{"formula": "α-cristobalite SiO2(101) with 4.9 single silanols per nm²", "case": "band of the antisymmetric deformation of CH3 bonded to C (mixed with the scissor of CH2 bonded to C and N; 4 modes per cell) at the reacting site after the step O-H* + SiMe3(NEt2) → O-SiMe2(NEt2)* + CH4, 1.6 nm² cell", "xc": "r²SCAN+rVV10", "remark": "such values missed their lab check in r2SCAN+rVV10; the product may have lower forms", "harmonic freq. (intensity-weighted avg.) [cm^-1]": 1480, "harmonic band position after H → D exchange [cm^-1]": 1066}